Computed values

## diffusion of Mo along the Ir(111)–α-quartz SiO2(0001) coincidence boundary, SiO2 being O-terminated, 13:4 lattice match, 13.9° rotation, strains of -0.4% and -0.4% in SiO2
RPBE results
remark: the same calculation in r2SCAN missed its lab check; an idealized interface; metastable, as the host can rebuild around the defect
Em(Mo_i) along [-101], interstitial or interstitialcy: 1.83 eV
Em(Mo_i) along [1-21], interstitial or interstitialcy: 1.83 eV